{"formula": "Mn4Ni15Sb", "sg": "P4/mmm", "xc": "r2SCAN", "DOS(EF) [per eV per atom]": 0.48}
{"formula": "MgTiCu2", "sg": "P4/mmm", "xc": "r2SCAN", "DOS(EF) [per eV per atom]": 0.52}
{"formula": "Li2BaMg2Ge2", "sg": "R-3m", "xc": "r2SCAN", "DOS(EF) [per eV per atom]": 0.054}
{"formula": "LaNiIrGa2", "sg": "P4/nmm", "xc": "r2SCAN", "DOS(EF) [per eV per atom]": 0.49}
{"formula": "Hf5VSi4", "sg": "P4/m", "xc": "r2SCAN", "DOS(EF) [per eV per atom]": 0.39}
{"formula": "CrMnInC", "sg": "P-3m1", "xc": "r2SCAN", "DOS(EF) [per eV per atom]": 0.29}
{"formula": "Ag3F4", "sg": "P6_3/m", "xc": "r2SCAN", "DOS(EF) [per eV per atom]": 0.31}
{"formula": "ErMn2Si2", "sg": "I4/mmm", "xc": "r2SCAN", "DOS(EF) [per eV per atom]": 0.37}
{"formula": "CaLa4Pt4", "sg": "I4/m", "xc": "r2SCAN", "DOS(EF) [per eV per atom]": 0.69}
{"formula": "Mg2Pt5Si3", "sg": "Cmc2_1", "xc": "r2SCAN", "DOS(EF) [per eV per atom]": 0.26}
{"formula": "La4GeP2S", "sg": "P2/m", "xc": "r²SCAN+rVV10", "DOS(EF) [per eV per atom]": 0.15}
{"formula": "KCePdSe3", "sg": "P2_1/m", "xc": "r²SCAN+rVV10", "DOS(EF) [per eV per atom]": 0.26}
{"formula": "Ag5Zn2Al4", "sg": "C2/m", "xc": "r2SCAN", "DOS(EF) [per eV per atom]": 0.27}
{"formula": "Sr2CuTaS5", "sg": "Cmc21", "xc": "r2SCAN", "DOS(EF) [per eV per atom]": 0.091}
{"formula": "Ba2Pt3AuGe4", "sg": "P-4m2", "xc": "r2SCAN", "DOS(EF) [per eV per atom]": 0.49}
{"formula": "ScMnPd6", "sg": "P4/mmm", "xc": "r2SCAN", "DOS(EF) [per eV per atom]": 0.82}
{"formula": "La2Pd4AlSn3", "sg": "P-4m2", "xc": "r2SCAN", "DOS(EF) [per eV per atom]": 0.58}
{"formula": "Zr2BBr2", "sg": "R-3m", "xc": "r²SCAN+rVV10", "DOS(EF) [per eV per atom]": 0.24}
{"formula": "CoZn15", "sg": "P-6m2", "xc": "r2SCAN", "DOS(EF) [per eV per atom]": 0.22}
{"formula": "Sc3Ag2Zn", "sg": "P4/mmm", "xc": "r2SCAN", "DOS(EF) [per eV per atom]": 0.69}
{"formula": "La2W2C3", "sg": "C2/m", "xc": "r2SCAN", "DOS(EF) [per eV per atom]": 0.33}
{"formula": "Ru5PtAl6", "sg": "Immm", "xc": "r2SCAN", "DOS(EF) [per eV per atom]": 0.64}
{"formula": "Ni3Au2In2", "sg": "R-3m", "xc": "r2SCAN", "DOS(EF) [per eV per atom]": 0.55}
{"formula": "Ca4ZrTa3N8", "sg": "R-3m", "xc": "r2SCAN", "DOS(EF) [per eV per atom]": 0.27}
{"formula": "Co5NiPt6", "sg": "Immm", "xc": "r2SCAN", "DOS(EF) [per eV per atom]": 0.74}
{"formula": "Ca2InBi4", "sg": "I4/mmm", "xc": "r²SCAN+rVV10", "DOS(EF) [per eV per atom]": 0.39}
{"formula": "LaYPdAg", "sg": "F-43m", "xc": "r2SCAN", "DOS(EF) [per eV per atom]": 0.76}
{"formula": "Zr2NiIr", "sg": "Amm2", "xc": "r2SCAN", "DOS(EF) [per eV per atom]": 0.77}
{"formula": "Y6GaTe3S2", "sg": "C2/m", "xc": "r²SCAN+rVV10", "DOS(EF) [per eV per atom]": 0.39}
{"formula": "BaNiHfS3", "sg": "Cmcm", "xc": "r2SCAN", "DOS(EF) [per eV per atom]": 0.089}
{"formula": "Sc5Ni2PtIn2", "sg": "P4/mbm", "xc": "r2SCAN", "DOS(EF) [per eV per atom]": 0.64}
{"formula": "ScPdPt6", "sg": "P4/mmm", "xc": "r2SCAN", "DOS(EF) [per eV per atom]": 1.03}